Q: What does r²SCAN give for a neutral S vacancy (site 2 of 4) in Sn4GeS4Se [Cm] (30-atom cell, from the pure elements) (remark: doubtful: it includes the strain energy of another functional's geometry)?
A: The formation enthalpy is 1.81 eV.

Task: estimate the optPBE-vdW result for a neutral zinc vacancy (site 2 of 3) in intermetallic BaPtZn₄ [Pmma] (24-atom supercell, referenced to the pure elements) (remark: doubtful: it includes the strain energy of another functional's geometry).
Answer: formation enthalpy 0.56 eV